DFT results

InGaZnO₄ with an amorphous structure, O atom (bonded to 2 In, 1 Ga and 1 Zn; 2.96 Å from the defect) at interstitial H (charge -1; as H on metal; nearest metals Ga at 1.6 Å, In at 2.5 Å, In at 2.8 Å, In at 3.1 Å and Ga at 3.2 Å) by HSE06 on r2SCAN geometries (remark: such values missed their lab check; a learned potential made the glass; usually not the lowest form at this charge) → ¹⁷O QCC (C_Q) -3.40 MHz